* Ru3Zr2Si (space group P-3m1): DFT (LDA) RuSi–RuZr mixing energy (Pm-3m endmembers as reference) -27.79 meV atom⁻¹